DFT results

Ga₁₃Si₂Al₅B₅As₂₅ (Cm), middle pair by PBEsol (remark: doubtful: the reference from which the result counts may be unsound) -> E_int of the pair (< 0 for attraction) 0.305 eV
Mg₂Ru₂Sn (P4/mbm) by PBEsol -> DOS within ~0.2 eV of E_F 0.894 states/eV per atom, isotropic shear modulus μ (Hill approximation) 41.62 GPa, polycrystalline Young's modulus (Hill) 110.4 GPa, second-order elastic constant C11 206.1 GPa, second-order elastic constant C12 146.5 GPa, second-order elastic constant C13 69.16 GPa
Ag₂CuSbTe₄ (I4̄2m), (100) face, 9.3 Å film by PBEsol -> DOS within ~0.2 eV of E_F 0.661 states/eV per atom
ordered In₀.₇₅Ga₀.₂₅As₀.₅Sb₀.₁₂₅P₀.₃₇₅ (Fmm2) by PBEsol -> mixing energy relative to In₃GaAs₂Sb₂ and In₃GaAs₂P₂ in the Pmm2 structure 4.385 meV per atom
V2Pt (Fmmm), (001) surface, 17.6 Å film by LDA (remark: doubtful: it includes the strain energy of another functional's geometry) -> surface energy γ 3.62 J m-2
BaMnP₂S₈ (P3̄) by LDA -> total magnetic moment per atom 0.25 μ_B/atom
Ga4Se3S (Pmc21) by HISS+SOC -> computed minimum direct energy gap 2.347 eV
RuCo₂Ni₂ (C2/m), (100) face, 3.6 Å film by HISS (remark: doubtful: it includes the strain energy of another functional's geometry) -> surface energy γ 1.87 J m-2
Mn2Ni3Si (P63/mmc), Al substituting for Si, 1 in 6 by HISS -> DOS within ~0.4 eV of E_F 0.289 states/eV per atom, spin polarization near the Fermi level 4.33 %, total spin moment per cell 55.39 μB, largest atomic spin magnetic moment 4.240 μB
ZrPt₇Ge₂ (I4/mmm), (100) face, 4.0 Å film by HSE06 -> DOS within ~0.2 eV of E_F 0.448 states/eV per atom
SrAuZn2Sn (I4mm), (100) surface, 8.9 Å film by mBEEF (remark: doubtful) -> DOS within ~0.2 eV of E_F 0.350 states/eV per atom
RuPt2NiAl4 (I4/mmm), Ag substituting for Ni, 1 in 4 by HSEsol -> DOS within ~0.4 eV of E_F 0.241 states/eV per atom